gaseous Ir(SiHCl2)Cl2
functional: r2SCAN-D4//ωB97X-D3(BJ)
remark: the singlet is spin-contaminated, so the true gap may be twice this; strong spin-orbit coupling is left out
relative energy of the singlet (triplet taken as zero): 20.7 kJ mol⁻¹

gaseous Mo(NH2O)(acac)2(OH), acac: acetylacetonate
functional: PW6B95-D3(BJ)//ωB97X-D3(BJ)
remark: the singlet is spin-contaminated, so the true gap may be twice this
relative energy of the singlet (triplet taken as zero): 10.6 kJ mol⁻¹